Computed values

Task: estimate the r2SCAN result for Sc2Ni2Ga3 [C2/m].
Answer: CIE 1976 lightness 76, CIELAB a* -2, color parameter b* 2 and C* 3